Formula; Space group; Method; Formation energy per atom [eV/atom]
KBC7; P-6m2, #187; r2SCAN; -0.13
Rb2CdF4; I4/mmm, #139; r2SCAN; -2.76
CsHTe; P4/nmm, #129; r2SCAN+rVV10; -0.68
NaBr3; R-3m; r2SCAN; -0.88
KCu4Se3; P4/mmm; r2SCAN; -0.45
PbHg2Br3Cl3; R3, #146; r2SCAN+rVV10; -0.81
CuSi2BAs4; I-4, #82; r2SCAN; -0.04
Zn4SbBr5; Pmm2, #25; r2SCAN+rVV10; -0.73
Li5Ta5W3O24; R3, #146; r2SCAN; -2.73
TlYP2Se6; P2_1, #4; r2SCAN+rVV10; -0.76
Hf6PtAl2; P-62m, #189; r2SCAN; -0.52
CsRb2SbO3; P213; r2SCAN; -1.65